Simulation summary

r2SCAN+rVV10 predicts that the reaction Hf(NEtMe)4 → Hf(NEtMe)3* + NEtMe* (with further changes of bonds; Hf(NEtMe)4 = tetrakis(ethylmethylamido)hafnium) on clean (010) surface of orthorhombic NiSi (Pnma, b < a and b < c) (2.26 nm² periodic slab model) (remark: other bonds change too; the saddle may be that of another motion; the slab has a lower form) has a Hf-N distance at the transition state (a bond that the reaction breaks) of 4.06 Å and a lower bound on the transition state's imaginary frequency of 151 cm-1.

r2SCAN+rVV10 gives the reaction Hf(NMe2)4 → Hf(NMe2)3* + NMe2* (Hf(NMe2)4 = tetrakis(dimethylamido)hafnium) on bare β-Mo2N(001) (1.44 nm² periodic slab model) (remark: its electronic state is in doubt; r2SCAN+rVV10's magnetism here may be an artefact; the saddle may be that of another motion; the slab has a lower form) a Hf-N distance at the transition state (a bond that the reaction breaks) of 3.47 Å and a lower bound on the transition state's imaginary frequency of 145 cm-1.

r2SCAN+rVV10 predicts that the reaction Hf(NMe2)4 → Hf(NMe2)3* + NMe2* (Hf(NMe2)4 = tetrakis(dimethylamido)hafnium) on bare TiC(100) (1.21 nm² cell) (remark: crowded by its periodic images) has a Hf-N distance at the transition state (a bond that the reaction breaks) of 3.39 Å, a lower bound on the transition state's imaginary frequency of 396 cm-1 and a zero-point correction to the transition-state energy (relative to the separated reactants) of 0.08 eV.